Calculated properties

crystal; symmetry; case; theory; remark; result
monoclinic Bi4NO4I; C2/m, no. 12; -; LDA; -; calculated direct band gap 0.190 eV
rhombohedral Ca2SbF; R-3m, no. 166; -; LDA; doubtful: it includes the strain energy of another functional's geometry; formation energy -1.8 eV/atom
Sn3V2O8; -; sheet, +1.2% biaxial strain in its plane; revPBE; -; VBM depth below vacuum 5.5 eV
trigonal AlGaIn2N4; P3m1, no. 156; P3m1 site ordering, fraction of unlike pairs = 30%; HSE06@PBE; -; calculated energy gap 1.5 eV